Calculated properties

- second transition state in the aqueous cleavage of the Si-O bond of Si(OSiH3)3-OH (a cluster model of SiO2) by water (helped by ethylenediamine), 3 further explicit waters, etchant at 1 mol/L, associative path; at this point: H transfer: B3LYP-D4/C-PCM Si-O distance (bond to the leaving group) 1.668 Å, magnitude of the imaginary frequency 606 cm-1